* K2NaBi (space group P63/mmc), neutral Na vacancy, 32-atom cell, from the pure elements: DFT-r2SCAN formation energy 1.38 eV
* CdHgSSe (space group Cm), neutral S vacancy (site 2 of 4), 32-atom cell, from the pure elements: PBEsol+D3 (remark: doubtful: it includes the strain energy of another functional's geometry) formation energy 3.41 eV
* Sn2BiSbSe5 (space group Cm), neutral Se vacancy (site 4 of 5), 36-atom cell, from the pure elements: AM05 (remark: doubtful: it includes the strain energy of another functional's geometry) formation energy 1.76 eV
* AgBiOSe (space group P4/nmm, #129), neutral bismuth-site vacancy (VBi), 32-atom cell, from the pure elements: DFT-r2SCAN formation energy 3.05 eV
* Rb₂AgBr₃Cl (space group Amm2, #38), neutral chlorine-site vacancy (VCl), 28-atom cell, from the pure elements: AM05 formation energy 1.11 eV
* Fe₆Al₂B (space group P6̄2m, #189), neutral iron-site vacancy (VFe) (14-fold site), 27-atom cell, from the pure elements: DFT-HSE06 (remark: doubtful: it includes the strain energy of another functional's geometry) formation energy 1.88 eV
* Y3Sc3IrTe2 (space group P31m), neutral N interstitial, 27-atom cell, from the pure elements: DFT-r2SCAN formation energy -2.83 eV
* BaIr (space group P63/mmc), neutral C interstitial, 32-atom cell, Ba-rich: DFT-PBEsol (remark: doubtful) formation energy 1.14 eV
* ordered LaZn₂In₀.₅Ga₁.₅ (space group P4̄m2, #115), neutral nitrogen interstitial (Nᵢ), 30-atom cell, from the pure elements: PET-OMat-S (machine-learned potential) formation energy 0.17 eV
* Ge₃BiGaTe₆ (space group Cm, #8), neutral copper interstitial (Cuᵢ), 33-atom cell, from the pure elements: rMS-RPBEl (remark: doubtful: it includes the strain energy of another functional's geometry) formation energy 0.29 eV
* Fe4Co4Ni5 (space group I4/m), neutral Co vacancy, 26-atom cell, from the pure elements: DFT-r2SCAN formation energy 1.82 eV
* FeCoHfSi2 (space group I-4m2), neutral Co-on-Fe antisite, 25-atom cell, from the pure elements: DFT-HSE06 (remark: doubtful: it includes the strain energy of another functional's geometry) formation energy -1.04 eV
* Ni3CuAl2 (space group P4/mmm), neutral Ni-on-Cu antisite, 24-atom cell, from the pure elements: DFT (LDA) (remark: doubtful: it includes the strain energy of another functional's geometry) formation energy 0.16 eV
* La₆AsP₂Se₃ (space group C2/m, #12), neutral phosphorus-on-selenium antisite (PSe) (site 1 of 2), 36-atom cell, from the pure elements: MACE-MPA-0 (machine-learned potential) formation energy 0.84 eV
* Fe₁₄AlSi (space group P4/mmm, #123), neutral iron-site vacancy (VFe) (site 1 of 5), 32-atom cell, from the pure elements: DFT-PBEsol formation energy 2.40 eV
* ordered In₀.₁₂₅Ga₀.₇₅Al₀.₁₂₅N (space group F4̄3m, #216), neutral indium self-interstitial (Inᵢ), 32-atom cell, from the pure elements: DFT (LDA) (remark: doubtful: it includes the strain energy of another functional's geometry) formation energy 9.19 eV